baddeleyite-type hafnium oxide, Sn$_{\mathrm{Hf}}$-Mg$_{\mathrm{Hf}}$, charge -2, atom: Mg with 7 O at 2.01 to 2.51 Å, part of the defect
functional: PBEsol ΔSCF on r²SCAN geometries
remark: such values missed their lab check, which had only other elements; the frozen core may make Mg's shifts 10 to 20% too large
core-level Mg 2p binding-energy shift (relative to Mg on Hf's site at charge -2): 0.01 eV

4H-silicon carbide [P6$_3$mc, #186], Mg$_{\mathrm{Si}}$-Cl$_{\mathrm{C}}$, 4H polytype, charge -1, on the C site with 4 Si at 1.88 to 1.90 Å and the Si site with 4 C at 1.88 to 1.89 Å, atom: Mg with 3 C at 2.02 to 2.03 Å and 1 Cl at 2.30 Å, part of the defect
functional: HSE06 ΔSCF on r²SCAN geometries
remark: such values missed their lab check, which had only other elements; the frozen core may make Mg's shifts 10 to 20% too large
core-level Mg 2p binding-energy shift (relative to Mg on Si's site at charge -2): 1.22 eV